First-principles data

With MACE-MPA-0 (machine-learned potential), we obtain for N substituting for S (NS) (5-fold site) in a sheet of ordered Sb₂S₁.₅Te₁.₅ (1 in 6) an energy of substitution of 2.23 eV. With PBE+D3(BJ), we obtain for a 2D slab of 1T-titanium diselenide (1 layer) a mean NN distance of 2.548 angstrom, an out-of-plane distance between the outermost atoms of 3.134 angstrom and a unit cell dimension a of 3.480 angstrom. With PBE0@PBE, we obtain for CdYCsN₂ (P4̄m2) a computed bandgap of 1.76 eV. With MS2, we obtain for Zn substituting for Al (ZnAl) in AlMoSi (P3₂12) (1 in 9) (remark: doubtful: it includes the strain energy of another functional's geometry) an energy of substitution of 0.98 eV.